Calculated properties

compound & symmetry & system & functional & remark & binding energy to the dislocation in charge state 0 (positive = attractive) [eV] \\
\hline
SiC (silicon carbide) & No. 186 & C_Si at the C core of the basal 90° Shockley partial, 4H polytype, Burgers vector 1/3⟨1-100⟩, line along ⟨11-20⟩, glide plane (0001), core structure: glide set, with the single-period reconstruction, one defect per 12.3 Å of line & dielectric-dependent r2SCAN hybrid on r2SCAN geometries & the same calculation in r2SCAN missed its lab check in Si & 1.05 \\